According to r²SCAN+rVV10, one iron atom on an unsupported 1H-phase MoTe<sub>2</sub> monolayer with one tellurium vacancy on the upper side (at the site where it settles coming from above) (remark: this method missed its lab check) has a vertical displacement from the sheet midplane, upward positive of 1.39 angstrom.